First-principles data

With detailed balance with unit sticking on optB88-vdW//rev-vdW-DF2, we obtain for SiH2Cl2 adsorbed on Si-terminated ZrSi2(021) (axes c < a < b) (remark: the same calculation in rev-vdW-DF2 missed its lab check on binding energies) a log10 of the desorption rate constant in s⁻¹ (200 °C) of 11.4, a log10 of the desorption rate constant in s⁻¹ (300 °C) of 12.1 and a log10 of the desorption rate constant in s⁻¹ (400 °C) of 12.6.

With rev-vdW-DF2 on r²SCAN+rVV10 geometries, we obtain for the reaction P=O + H2O → P(OH)-OH of one molecule with one P=O bond in borophosphosilicate glass with three B and two P to 14 Si (modelled as Si28B6P4O75) (at one 1.46 Å bond picked for a low product, with the attacked P bonded to 4 O, and the double bond's O to 1 P) (remark: barely checked against measurements; the glass is a bond-switching model; other bonds change too; probably about 0.2 eV too low, to judge by coupled cluster on molecules; includes the molecule's move from another atom, where it may react more easily) an activation barrier (from the molecule's lowest state beside the bond) of 2.41 eV.

Calculations on BaAl2Ge2 [I4/mmm] (r2SCAN structure) with LAK yield a product ρλ of resistivity and mean free path (constant mean free path, along a) of 52.0 ×10⁻¹⁶ Ω m², a product ρλ of resistivity and mean free path (constant mean free path, along c) of 59.9 ×10⁻¹⁶ Ω m² and a product ρλ of resistivity and mean free path (constant mean free path, from the conductivity's mean over directions) of 54.4 ×10⁻¹⁶ Ω m².

Calculations on a random distribution of yttrium vacancies in intermetallic Al₂Y [Fd3̄m] (concentration 18% on the yttrium sublattice, 5.9 per 100 sites overall) with r²SCAN on PBEsol geometries yield a rough share of the projected density of states at the Fermi level (on Y) of 77 % and a rough share of the projected density of states at the Fermi level (on Al) of 23 %.

Calculations on a Zn atom (bonded to 4 O at 1.92 to 2.18 Å) in indium zinc oxide (amorphous, 1 In per 3 Zn) (melt-quench model no. 3, without defects) with LAK on r²SCAN geometries (remark: such values missed their lab check; a learned potential made the glass) yield a quadrupole coupling C_Q of ⁶⁷Zn of 29.4 MHz.

With HSE06 on r²SCAN+rVV10 geometries, we obtain for Mg-doped wurtzite ZnO with Mg on 66.7% of cation sites ((0001) layer, -3% biaxial strain, one quasi-random Mg₃₂Zn₁₆O₄₈ structure, lowest polarization-inversion path found with no constraint on the path, 48 formula units) (remark: not checked against measurements) a switching barrier of 61.7 meV per formula unit.

Calculations on adsorbed Cl₂ on bare Mo(110) (coverage 0.89 per nm², reacted: split into 2 × Cl (on Mo), 1 Cl-Cl bond opened) with r²SCAN+rVV10 yield a net Bader charge on the adsorbate's original atoms of -1.29 e and a work function change on adsorption of -0.14 eV.

With B2GP-PLYP-D3(BJ)//ωB97X-D3(BJ), we obtain for the gas-phase dissociative electron attachment e⁻ + InCl3(PMe3) → InCl3⁻ + PMe3 (remark: not checked against measurements) a thermochemical threshold energy at 0 K of -0.80 eV.

With r²SCAN-D4//ωB97X-D3(BJ), we obtain for the protonolysis reaction AlF₃ + HN(CH₃)₂ → Al(N(CH₃)₂)F₂ + HF in the gas phase a reaction enthalpy at 298 K of 80.4 kJ/mol.

Calculations on an O atom (bonded to 2 In and 1 Zn; 2.71 Å from the defect) at interstitial H (charge -1; as a hydroxyl; nearest metals Zn at 2.5 Å, In at 2.7 Å, Ga at 2.9 Å, In at 3.0 Å and In at 3.0 Å) in InGaZnO₄ quenched into the amorphous state at 270 K ps⁻¹ with r2SCAN (remark: such values missed their lab check; a learned potential made the glass; it may ionize in a larger cell; metals trap two of the electrons, and in HSE06 such forms are almost never as stable as charge +1) yield a quadrupole coupling C_Q of ¹⁷O of 5.22 MHz and a field-gradient asymmetry η of 0.21.

With r2SCAN, we obtain for an In atom (neighbours O at 2.07, 2.07, 2.15, 2.15 and 2.29 Å; nearest metal In at 3.24 Å; 2.43 Å from the defect) at an O vacancy (charge +2; the missing O was bonded to 3 In; nearest metals In at 2.4 Å, In at 2.6 Å, In at 2.8 Å, In at 3.8 Å and In at 3.9 Å) in amorphous-phase In₂O₃ (remark: such values missed their lab check, which had only other elements; a learned potential made the glass) a quadrupole coupling C_Q of ¹¹⁵In of -282 MHz and a field-gradient asymmetry η of 0.76.

Calculations on the reaction O-HfI3* + H2O → O-HfI2(OH)* + HI (co-reactant's ligand exchange; following O-H* + HfI4 → O-HfI3* + HI; the grafted Hf is bonded to two O and one OH of the surface) on hydroxylated monoclinic HfO₂(1̄11) with 2.3 terminal and 2.3 bridging OH/nm² (lateral cell area of 1.31 nm²) with rev-vdW-DF2//r²SCAN+rVV10 (remark: r2SCAN+rVV10 missed its lab check on barriers; the barrier may be largely the molecule's release from another site) yield an activation barrier (from the adsorbed state) of 1.30 eV, a transition-state energy (relative to the separated reactants) of -0.26 eV, a reverse barrier (from an intermediate) of 0.27 eV and an overall barrier (largest rise from any state to a later one, desorption included) of 1.69 eV.

Calculations on the gas-phase abstraction Ru(CH2CHCHCH2)(PhEt) + CH3 → Ru(cyclo[C(CHCH3)CHCHCHCHCH])(CH2CHCHCH2) + CH4 (PhEt: ethylbenzene) with ωB97X-D3(BJ) yield a Hirshfeld charge on the Ru in the first product of 0.33 e, a C-H distance (new bond in the second product) of 1.10 Å, a C-H Mayer bond order (new bond in the second product) of 1.00 and a Hirshfeld charge on the C in the second product of -0.17 e.

Calculations on D024 Pt₃Zr (at the r2SCAN equilibrium geometry) with LAK + Boltzmann transport with a constant mean free path (remark: not checked against measurements) yield a transverse orbital magnetoresistance Δρ/ρ (averaged over three axes, with field times mean free path at 100 T nm) of 1.5 %, a transverse orbital magnetoresistance Δρ/ρ (averaged over three axes, with field times mean free path at 1000 T nm) of 61 %, a longitudinal orbital magnetoresistance Δρ/ρ (averaged over three axes, with field times mean free path at 100 T nm) of 0.32 % and a longitudinal orbital magnetoresistance Δρ/ρ (averaged over three axes, with field times mean free path at 1000 T nm) of 6.1 %.

With r²SCAN with semicore states, we obtain for an O atom (bonded to 1 In and 2 Ga at 1.82 to 2.22 Å) in amorphous In-Ga oxide (In:Ga = 1:5) (defect-free, quenched sample 2) (remark: such values missed their lab check; a learned potential made the glass) a quadrupole coupling C_Q of ¹⁷O of 5.18 MHz.

With rev-vdW-DF2 on r²SCAN+rVV10 geometries, we obtain for one H2 molecule in hydrogenated amorphous carbon (a-C:H) with 36% H (modelled as C96H54) (at one cell's lowest site, centred 2.58 Å from the nearest atom of the undisturbed glass, closest contact H to H 2.43 Å) (remark: not checked against measurements; the glass is a bond-switching model) a solution energy (from the free gas, negative if bound) of -0.17 eV.